Q: What does r2SCAN+rVV10 give for a free-standing (001) slab of nonpolar orthorhombic (Pbcn) Hf<sub>0.5</sub>Zr<sub>0.5</sub>O<sub>2</sub> with 6 cation layers (indexed with a = 5.0 Å, b = 5.7 Å, c = 5.2 Å, alternating Hf/Zr layers, coverage of 1 H<sub>2</sub>O per 28 Å² surface cell on each side) (remark: not checked against measurements; sensitive to the arrangement of H)?
A: The abs. face-to-face vacuum-level offset is 0.00 eV and the ionisation potential shift relative to the clean slab (measured from the bulk valence band maximum, averaged over the two faces) is -0.87 eV.

Task: estimate the r2SCAN+rVV10 result for an isolated slab with 6 metal-atom layers built from bulk P21/c HfO<sub>2</sub> in the (010) orientation (double-sided NH<sub>3</sub> adsorption, 1 per side per 26 Å² cell) (remark: not checked against measurements; sensitive to the arrangement of H).
Answer: abs. face-to-face vacuum-level offset 0.01 eV and ionisation potential shift relative to the clean slab (measured from the bulk valence band maximum, averaged over the two faces) -1.61 eV

Task: estimate the r2SCAN+rVV10 result for a vacuum-separated ZrO<sub>2</sub> (112) slab containing 8 cation planes and constructed from the tetragonal structure (space group P42/nmc) (indexed with a = 3.6 Å, b = 3.6 Å, c = 5.2 Å, coverage of 5 H<sub>2</sub>O per 37 Å² on each surface) (remark: not checked against measurements; it may have no barrier to the lower form; some molecules are loosely bound and turn easily; sensitive to the arrangement of H; only metastable).
Answer: abs. face-to-face vacuum-level offset 0.01 eV and ionisation potential shift relative to the clean slab (measured from the bulk valence band maximum, averaged over the two faces) -0.25 eV